Computed values

We ran DFT-LDA on KRbLiHgF$_{6}$ (F$\bar{4}$3m) and found that its v$_{t}$ (polycrystal) is 2.223 km s⁻¹ and its θ$_{D}$ from the mean sound velocity is 308.6 K.
We ran GGA-PBEsol on YNbN$_{2}$O (Pmc2$_{1}$) and found that its v$_{t}$ (polycrystal) is 3.390 km s⁻¹ and its θ$_{D}$ from the mean sound velocity is 483.9 K.
When Y2Cu3Al2 (C2/m) is calculated with GGA-PBEsol, the v$_{t}$ (polycrystal) is 2.625 km s⁻¹ and the θ$_{D}$ from the mean sound velocity is 335.2 K.
When ScTiNi$_{4}$AlGa (Imm2) is calculated with SevenNet-0 (machine-learned potential), the v$_{t}$ (polycrystal) is 2.437 km s⁻¹ and the θ$_{D}$ from the mean sound velocity is 339.8 K.
We ran PET-OMAD-S (machine-learned potential) on Li$_{6}$AsPS$_{2}$Se$_{6}$ (Cm) and found that its v$_{t}$ (polycrystal) is 1.644 km s⁻¹ and its θ$_{D}$ from the mean sound velocity is 196.8 K.
When ordered InCl$_{0.6}$I$_{0.4}$ (C2/m) is calculated with GGA-PBEsol (remark: doubtful: it relaxed to a cell whose proportions differ from the given one's by over 8%), the v$_{t}$ (polycrystal) is 0.887 km s⁻¹ and the θ$_{D}$ from the mean sound velocity is 92.70 K.
When the Nb-Ru-Rh-Al compound Nb$_{4}$RuRhAl$_{6}$ (P$\bar{3}$m1) is calculated with PET-MAD-S 1.6 (machine-learned potential), the v$_{t}$ (polycrystal) is 3.790 km s⁻¹ and the θ$_{D}$ from the mean sound velocity is 504.7 K.
We ran MACE-MPA-0 (machine-learned potential) on the Nb-V-W compound Nb$_{2}$V$_{3}$W$_{3}$ (Cmmm) and found that its v$_{t}$ (polycrystal) is 2.499 km s⁻¹ and its θ$_{D}$ from the mean sound velocity is 334.3 K.
We ran r²SCAN on the Fe-Ir-In compound FeIr$_{5}$In$_{4}$ (P4/mmm) and found that its v$_{t}$ (polycrystal) is 2.128 km s⁻¹ and its θ$_{D}$ from the mean sound velocity is 281.9 K.
When Ca$_{3}$HfTi$_{2}$Ir$_{3}$Ga$_{3}$ (Imm2) is calculated with PET-OMat-S+D3(BJ) (machine-learned potential), the v$_{t}$ (polycrystal) is 2.259 km s⁻¹ and the θ$_{D}$ from the mean sound velocity is 295.7 K.
We ran r²SCAN on AlIn$_{5}$P$_{2}$As$_{3}$Sb (Pm) and found that its v$_{t}$ (polycrystal) is 2.489 km s⁻¹ and its θ$_{D}$ from the mean sound velocity is 273.6 K.
We ran MACE-MPA-0 (machine-learned potential) on the Ca-Pd-Au-Zn compound Ca$_{8}$Pd$_{3}$Au$_{3}$Zn$_{2}$ (Fmm2) and found that its v$_{t}$ (polycrystal) is 1.893 km s⁻¹ and its θ$_{D}$ from the mean sound velocity is 214.3 K.